| compound | system | method | remark | shortest Zn–O bond [Å] | maximum bond distance r_max(Zn–O) [Å] |
|---|---|---|---|---|---|
| hydroxylated (0001) surface of wurtzite ZnO with 5.6 bridging OH groups per nm² | surface Zn atom (bonded to 4 O; 1.3 Å below the adsorbate-free surface's top heavy atom; one of 3 alike) beside reacted AlEt3 (split into C4H10Al (on O) and C2H5 (on Zn)), at a coverage of 0.92/nm² | r²SCAN+rVV10 | the slab has an unscreened polarization field; other products may be lower | 1.96 | 2.01 |